Q: What does AM05 give for HfCoNiSi2 (Cmme) (remark: doubtful: it includes the strain energy of another functional's geometry)?
A: The energy relative to the Cccm order is -0.846 meV/atom.